{"formula": "Al3Ta", "sg": "I4/mmm", "case": "D0_22, constant P = 4 GPa, tension ∥ [100], other stress components relaxed, stress and strain relative to the hydrostatically compressed cell", "xc": "r2SCAN", "remark": "past the first instability in r2SCAN", "shortest Ta–Al bond length at peak stress among bonds present in the unstrained crystal [Å]": 2.75, "largest separation of initially neighbouring tantalum and aluminum atoms at the highest stress reached [Å]": 3.04, "d_min(Al–Al) at peak stress (neighbor pairs of the unstrained lattice) [Å]": 2.77, "length of the longest original Al–Al bond at the stress maximum [Å]": 3.02}